Computed values

With r2SCAN, we obtain for Co7Ni2Al (space group P2/m) an average volume per atom of 11.1 Å³ per atom. Calculations on HfSnO3 (hafnium tin oxide) (space group R-3, No. 148) with r2SCAN+rVV10 yield an average volume per atom of 17.0 Å³ per atom. With r2SCAN+U, we obtain for Mn6CrO7 (space group P42/mmc) an average volume per atom of 13.0 Å³ per atom. Calculations on ZrS2 (zirconium sulfide) (space group Fd-3m, No. 227) with r2SCAN+rVV10 yield an average volume per atom of 23.4 Å³ per atom. With r2SCAN+rVV10, we obtain for Mg2SnMoSe6 (magnesium tin molybdenum selenide) (space group P1, No. 1) an average volume per atom of 23.6 Å³ per atom. With r2SCAN+D4, we obtain for ZnGeSb2 (space group R3m) an average volume per atom of 28.3 Å³ per atom. Calculations on AgAlTi2O6 (space group P-3m1) with r2SCAN yield an average volume per atom of 10.6 Å³ per atom. With r2SCAN+rVV10, we obtain for Co3In2P4 (space group P21/c) an average volume per atom of 15.1 Å³ per atom.